Compound & Case & Theory & WBI_min(Cd–OH) & Cd–OH Wiberg bond order (highest value) & Cd–OH₂ bond order (Wiberg) \\
\hline
[Cd(OH)3(H2O)]- in aqueous media & distorted tetrahedral, singlet & ωB97M-V/SMD//B3LYP-D4 with no outer waters & 0.22 & 0.23 & 0.06 \\